DFT-r2SCAN run on α-titanium aluminium carbide 312, biaxial ε_∥ = -1%, (11-20) plane finished: strain normal to the (11-20) plane = 0.421 %